{"compound": "TiNbAl6", "space_group": "Cmmm", "system": "-0.5% uniaxial strain along [100]", "method": "PBE", "remark": "without LO-TO splitting", "maximum zone-center phonon frequency (no LO-TO splitting) [cm⁻¹]": 381}
{"compound": "Mg3Ti2O7", "space_group": "Cmc21", "method": "rigid-ion Morse (force field)", "V/N [A^3/atom]": 10.3}
{"compound": "Ge2SiN4", "space_group": "I-42d", "system": "-3.6% (001) biaxial strain, out-of-plane dimension fixed", "method": "PBEsol", "strain energy [meV/atom]": 44.01, "average of the two in-plane principal stresses (tension taken as positive) [GPa]": -17.96}
{"compound": "CuNi7C2", "space_group": "P4/mmm", "method": "PET-OMat-S (machine-learned potential)", "remark": "without LO-TO splitting", "maximum zone-center phonon frequency (no LO-TO splitting) [cm⁻¹]": 725}
{"compound": "YScAlN3", "space_group": "Imm2", "method": "PBE+SOC", "calculated Eg [eV]": 0.51}
{"compound": "ordered Zr0.5Ti0.5N", "space_group": "P4/mmm", "system": "(001) in-plane biaxial strain of +2.4%", "method": "PBE", "a-axis lattice constant [Å]": 3.226, "c lattice constant [Å]": 4.386, "density [g/cc]": 6.078, "nearest-neighbor distance averaged over all atoms [Å]": 2.193, "smallest first-neighbour distance of titanium [Å]": 2.193, "maximum distance from Ti to its first-shell neighbors [Å]": 2.281}
{"compound": "L12 TiZn3", "system": "fixed VZn3 cell", "method": "PBEsol", "near-Fermi-level density of states (DOS, window half-width ≈ 0.2 eV) [states/eV per atom]": 0.721, "mean Fermi velocity ⟨vF⟩ [10⁵ m/s]": 3.778, "largest local spin magnetic moment μ_spin [Bohr magnetons]": 0.000}
{"compound": "alpha-SnSe", "space_group": "Pnma", "experiment": "formation enthalpy = -91 kJ/mol, or -0.472 eV/atom", "method": "LDA", "E_f [eV/atom]": -0.39}
{"compound": "Co3Pt3Al2", "space_group": "Fmmm", "method": "PBEsol", "near-Fermi-level density of states (DOS, window half-width ≈ 0.2 eV) [states/eV per atom]": 1.091, "spin polarization near EF [%]": -73.22, "largest local spin magnetic moment μ_spin [Bohr magnetons]": 1.563}
{"compound": "KNaIn7", "space_group": "P3m1", "method": "PBE", "V/N [A^3/atom]": 30.2}
{"compound": "Fe6CoPt", "space_group": "P4/mmm", "system": "-3.6% uniaxial strain along [110]", "method": "PBE", "V/N [A^3/atom]": 12.2}
{"compound": "AgAu2Sn", "space_group": "Pmm2", "method": "PBEsol", "V/N [A^3/atom]": 18.4}
{"compound": "La3Ru4Fe4B6", "space_group": "Fmm2", "method": "PBEsol", "near-Fermi-level density of states (DOS, window half-width ≈ 0.4 eV) [states/eV per atom]": 0.754, "spin polarization near EF [%]": -25.95, "largest local spin magnetic moment μ_spin [Bohr magnetons]": 1.296}
{"compound": "BaSrZr2O6", "space_group": "Fm-3m", "system": "fixed BaSrTi2O6 cell", "method": "PBEsol", "ν (Hill average)": 0.311, "vL (polycrystal) [km s⁻¹]": 8.568, "polycrystalline shear wave velocity [km s⁻¹]": 4.489, "Debye characteristic temperature from elastic data [K]": 649.5}
{"compound": "ordered Sn0.5Ge0.5Se", "space_group": "Cm", "method": "PBE", "mean distance d_avg of the 6 nearest atoms from the Se site [Å]": 2.971}
{"compound": "YLuIn2O6", "space_group": "I-42m", "method": "MACE-MPA-0+D3(BJ) (machine-learned potential)", "V/N [A^3/atom]": 13.2}